First-principles data

ZrMoS4 [Pmmn] / BEEF-vdW / calculated electronic band gap 0.00 eV
TiHfV$_2$N$_4$ [P3m1, no. 156] / DFT (PBEsol) / lowest ω$_{opt}$(Γ) (< 0 if imaginary) 125.1 cm-1 / phonon contribution to the basal-plane electrical resistivity at 300 K 77.60 uOhm cm / ρ$_c$ (phonon-limited, 300 K) 43.13 uOhm cm / total EPC strength λ 0.959 / electronic mean free path at T = 300 K 2.175 nm
B$_3$GaP$_4$ [P3m1, no. 156] / GFN1-xTB (tight binding) / lowest ω$_{opt}$(Γ) (< 0 if imaginary) 53.62 cm-1
NbVO$_5$ [Pmn2$_1$, no. 31], (001) biaxial strain, ε = +0.8% / DFT-LDA / calculated electronic band gap 1.68 eV
BaEuIr$_2$Ge$_6$ [Amm2, no. 38] / DFT (PBEsol) / electronic density of states near the Fermi level (within about 0.2 eV) 0.693 states/eV per atom / spin polarization near the Fermi level 49.03 % / Voigt–Reuss–Hill shear modulus 48.68 GPa / modulus of elasticity (Hill average) 125.4 GPa / highest spin moment of any atom 6.718 Bohr magnetons / Poisson's ratio (Hill) 0.288
Rb$_2$PdHg$_2$Cl$_8$ [C2/m, no. 12] / RS-DDH / calculated electronic band gap 4.65 eV
BaMgCu$_2$ [R$\bar{3}$m, no. 166], with the lattice vectors of BaMgAu$_2$ / DFT (PBEsol) / calculated electronic band gap 0.00 eV
BaY2Ag3 [P4/mmm] / vdW-DF2 / formation energy from the elements -0.37 eV per atom